Within DFT (r2SCAN), SrLu2O4 in Fd-3m is found to have a static dielectric constant of 13.6. Bi$_{2}$O$_{2}$S in C2/c was studied in DFT (r2SCAN), where its static dielectric constant equals 100.3. YGa$_{6}$AlN$_{8}$ in P-42m was studied in DFT-PBEsol, where its static dielectric constant equals 11.2. Within DFT-PBEsol, Be$_{2}$CdPbSe$_{4}$ in I-4 is found to have a static dielectric constant of 13.2. Within DFT-PBEsol, Cu$_{2}$CdSiTeS$_{3}$ in Cm (remark: doubtful) is found to have a static dielectric constant of 12.0. ZnN$_{2}$F$_{2}$ in C2/m was studied in r²SCAN+D3(BJ), where its static dielectric constant equals 3.8. KMgRhCl$_{6}$ in P312 was studied in DFT (r2SCAN), where its static dielectric constant equals 5.2. Within r²SCAN+D3(BJ), zinc-blende MgSe in F-43m (-1.2% biaxial strain in the (111) plane) is found to have a static dielectric constant of 6.5. BaTaNbO6 in Cm (+1.5% uniaxial strain along [001], other dimensions held) was studied in DFT-PBEsol, where its static dielectric constant equals 16.0. Experiment gives unstrained TiO2 (anatase, I41/amd) a static permittivity of 31 (average over directions). anatase TiO$_{2}$ in I4$_{1}$/amd (+1.5% axial strain in the [100] direction) was studied in PBEsol+U, where its static dielectric constant equals 31.3. Within DFT-PBEsol, K$_{2}$TiO$_{3}$ in Imm2 is found to have a static dielectric constant of 12.8. Within DFT-PBEsol, GaAl$_{4}$P$_{2}$N$_{3}$ in C2 is found to have a static dielectric constant of 11.8. CaMg$_{3}$C$_{6}$ in Pm was studied in DFT (r2SCAN), where its static dielectric constant equals 10.9. Within DFT (r2SCAN), RbKAu$_{2}$SeS in Amm2 (-1% (001) biaxial strain) is found to have a static dielectric constant of 8.4. Within DFT (r2SCAN), MgIn$_{2}$SiO$_{6}$ in R-3 is found to have a static dielectric constant of 21.7. CdZn5Se6 in P3m1 (on the lattice of MgZn5Se6) was studied in DFT (r2SCAN), where its static dielectric constant equals 9.2.